formula  space group  system  theory  remark  change in the rigid work of separation per As atom (from the pure crystal's) [eV]  peak traction (in rigid separation, estimated at PBEsol's peak opening) [GPa]  relative change in the peak traction (from the pure crystal's, estimated at PBEsol's peak opening) [%]
cobalt metal  P63/mmc, hexagonal  brittle cleavage along a (0001) sheet of As solutes occupying Co lattice sites, 1 As per 4 primitive in-plane unit cells (planar density 4.78 × 10¹⁴ cm⁻²), electrically neutral cell, fracture plane between layers initially 1.98 Å apart  r²SCAN+rVV10 on rescaled PBEsol geometries  not checked against measurements  -1.62  27.4  -25.7